Simulation summary

r²SCAN gives Ti2TaPb [P4/mmm] a L* of 76, a CIE 1976 a* coordinate of 0.00, a b* of -3 and a CIE 1976 a,b chroma of 3.
r²SCAN predicts that Sc3Pd3Zn2 [P6_3/mcm] has a L* of 80, a CIE 1976 a* coordinate of 1, a b* of 14 and a CIE 1976 a,b chroma of 14.
r²SCAN gives Ca6Cu2Si7 [C2/m] a L* of 72, a CIE 1976 a* coordinate of -1, a b* of -4 and a CIE 1976 a,b chroma of 4.
r²SCAN predicts that Ca7SnGe2N2 [Cmmm] has a L* of 67, a CIE 1976 a* coordinate of 0.00, a b* of -1 and a CIE 1976 a,b chroma of 1.
r²SCAN gives Ba3Pd4Cu4 [I-43m] a L* of 78, a CIE 1976 a* coordinate of 4, a b* of 4 and a CIE 1976 a,b chroma of 6.
r²SCAN predicts that Y12Cu6Ga [Im-3] has a L* of 78, a CIE 1976 a* coordinate of 0.00, a b* of 2 and a CIE 1976 a,b chroma of 2.
r²SCAN predicts that CrB-type SrGe has a L* of 71, a CIE 1976 a* coordinate of -6, a b* of 0.00 and a CIE 1976 a,b chroma of 6.
r²SCAN gives TaAu2Zn [P4/mmm] a L* of 75, a CIE 1976 a* coordinate of 8, a b* of 6 and a CIE 1976 a,b chroma of 10.